First-principles data

Within r2SCAN+rVV10, an N atom (in C5H12CuNO; bonded to 3 C and Cu) of the adsorbed product of the step Si-H* + Cu(dmap)2 → Si-Cu(dmap)* + Hdmap (dmap = 1-dimethylamino-2-propoxo) on Si(100)-(2×1), with one H on each dimer atom (coverage 0.85 per nm²) (remark: the product may have lower forms) is found to have a d_min(N–C) of 1.47 angstrom, a max. N-C bond distance of 1.48 angstrom, a d(N–Cu) of 2.06 angstrom and a height above the topmost non-hydrogen atom of the adsorbate-free surface of 3.0 angstrom.
Within HISS, an N vacancy near the interface of HfO2 on GaN(0001) (6.2 Å into the GaN from interface 2, the N face, (000-1), of GaN against HfO2, total charge +2, reaction: H in the N vacancy → the vacancy + H on a nearby anion) (remark: one path at one site in one model; an end point may not be fully relaxed; a higher saddle may be missing; the path dips below its end; the products have a lower arrangement; not checked against measurements) is found to have a reverse activation energy of 0.93 eV.
boron nitride (BN) (space group #194) (layered hexagonal structure, in shear on (0001) along [2-1-10], other stresses relaxed) was studied in r2SCAN+rVV10, where its lowest Christoffel eigenvalue ρv² over all propagation directions at 8.8% shear strain equals 1.6 GPa.
Within RPBE, the Σ5 (310)[001] symmetric tilt coincidence-site-lattice boundary in CsCl-type RhAl with Sn occupying the Rh site (one solute atom per 0.84 nm²) (remark: not checked against measurements) is found to have a Δ(2γ_int) per solute atom in the Rice-Wang model, solute at its most stable site on either fracture surface (negative = embrittling) of -2.60 eV.
Within rev-vdW-DF2, SiHF* dissociation to SiH* + F* at the (111) surface of platinum (remark: not checked against measurements) is found to have an energy change of the surface reaction, each species adsorbed on its own of 1.59 eV.
SiH2Cl adsorbed on Si-terminated MnP-type RhSi(011) (axes b < a < c) precovered with 4.4 PF3 per nm² (1.58 nm² cell) was studied in r2SCAN+rVV10//rev-vdW-DF2 (remark: the same calculation in rev-vdW-DF2 missed its lab check on clean surfaces), where its formation energy (gas-phase references: SiH4, HCl, H2) equals -1.49 eV.
Within r²SCAN, a recoiling Ga atom in GaP (space group F-43m) (bonded to 4 P, 144-atom cell at 0 K, kicked along [-1 -0.72 0.65], 11° from pointing at a bonded neighbour, on a line that passes 0.5 Å from the P atom 2.3 Å ahead, one trajectory after a recoil of 17.2 eV) (remark: not checked against measurements) is found to have a stored defect energy after relaxation of 3.04 eV.
titanium disilicide (TiSi2) (space group #180) (C40 structure, in tension along [0001], other stresses relaxed) was studied in r²SCAN, where its ρv² of the slowest elastic wave at 10% elongation equals 65.0 GPa.
Within RPBE on r2SCAN geometries, an yttrium-on-osmium substitution (Y_{Os}) in OsAl (space group #221) (remark: not checked against measurements) is found to have a dissolution energy of Y with elemental bulk Y and Os as reference states of 1.35 eV.
Within optB88-vdW//rev-vdW-DF2, an adlayer of atomic O on Al-terminated Ni2Al3(10-11) (1.21 nm² cell) (remark: not checked against measurements; the surface itself rearranges) is found to have a mean formation energy per adsorbate at 6.6 per nm², against O2(g) of -4.67 eV and a mean formation energy per adsorbate at 12.4 per nm², against O2(g) of -4.61 eV.
a near-interface V_O plus H for Al2O3 on Ga-terminated GaAs(001) (0.1 Å into the amorphous Al2O3 from interface 1, the upper cation-terminated (001) face of GaAs against Al2O3) was studied in TASK (remark: one site in one model; a metastable level in HSE06; the same calculation in HSE06 missed its lab check), where its E(+1/0) − EV, with EV of GaAs equals 1.46 eV and its E(0/-1) − EV, with EV of GaAs equals 0.62 eV.
Within DD-r2SCAN, a calcium-on-aluminum substitution complexed with a nitrogen monovacancy (Ca_{Al}–V_{N}) in wurtzite aluminum nitride (space group #186) (net spin 1 μB at charge +1 and 0 μB at charge 0) is found to have a (+1/0) level relative to the valence band maximum of 2.33 eV and a donor ionization energy (+1/0) of 4.32 eV.
Within ωB97M-V//ωB97X-D3(BJ), the gas-phase dissociation W(CO)5(thf)⁺ → W(CO)4(thf)⁺ + CO (thf: tetrahydrofuran) (remark: not checked against measurements; far from the other functionals) is found to have a 0 K dissociation energy of 1.46 eV.
a wurtzite-phase GaN (0001) layer between two grounded N-terminated VN (111) contacts (8 cation planes thick, rock-salt VN strained to fit the film, abrupt single-domain model) was studied in spin-polarized r2SCAN+rVV10 on geometries relaxed without spin (remark: the same calculation in HSE06 missed its lab check; an electrode reconstructed; sensitive to spin; in GaN, electron barriers came out too high and hole barriers too low), where its n-type Schottky barrier with polarisation pointing away from the interface equals 0.92 eV, its electron injection barrier at the electrode to which the polarization points equals 1.15 eV, its Φp (P pointing away from the interface) equals 1.41 eV and its Φp (P pointing toward the interface) equals 1.18 eV.
Within LDA, scandium-doped tetragonal Hf0.75Zr0.25O2 (space group P42/nmc) with Sc on 12.5% of its cation sites and compensating vacancies on 3.12% of its O sites (stress-free, one quasi-random Hf21Zr7Sc4O62 cell) (remark: not checked against measurements) is found to have a smallest pseudocubic lattice constant of 5.005 angstrom, a second-longest pseudocubic lattice parameter of 5.006 angstrom and a longest pseudocubic lattice parameter of 5.053 angstrom.
A Ga atom (with a share of the trapped electrons; neighbours O at 1.81, 1.85, 1.87 and 1.94 Å; nearest metal Ga at 2.77 Å; 3.61 Å from the defect) at an O vacancy (charge 0; the missing O was bonded to 3 Ga; nearest metals Ga at 2.1 Å, Ga at 2.1 Å, Ga at 2.3 Å, Ga at 3.0 Å and Ga at 3.2 Å) in a-Ga2O3 was studied in r²SCAN (remark: such values missed their lab check; a learned potential made the glass), where its gallium-71 quadrupolar coupling C_Q equals 21.5 MHz and its electric-field-gradient (EFG) asymmetry η equals 0.47.